Calculated properties

## NiAl (nickel monoaluminide) in Pm-3m, unsupported (110) film with a thickness of 0.81 nm, made, 4-atomic-layer-thick film
r2SCAN results
separation of atomic planes 1 and 2 from the top after relaxation: 2.017 angstrom
separation of atomic planes 2 and 3 from the top after relaxation: 2.006 angstrom
separation of atomic planes 3 and 4 from the top after relaxation: 2.017 angstrom

## MoSi$_{2}$ (molybdenum disilicide) in I4/mmm, unsupported (110) film with a thickness of 1.81 nm, made, slab of 8 atomic layers, ordered O adlayer (5.6 atoms/nm²) on the top surface
r2SCAN results
separation of atomic planes 1 and 2 from the top after relaxation: 2.228 angstrom
separation of atomic planes 2 and 3 from the top after relaxation: 2.265 angstrom
separation of atomic planes 3 and 4 from the top after relaxation: 2.264 angstrom

## CuAl$_{2}$ (copper dialuminide) in I4/mcm, unsupported (110) film with a thickness of 0.99 nm, made, atomic layers: 9, termination: Al on both faces, as-cut spacing to next Al layer: 1.35 Å, adsorbate: ordered N on top face, coverage: 4.9 atoms/nm²
r2SCAN results
separation of atomic planes 1 and 2 from the top after relaxation: 1.356 angstrom
separation of atomic planes 2 and 3 from the top after relaxation: 0.925 angstrom
separation of atomic planes 3 and 4 from the top after relaxation: 0.860 angstrom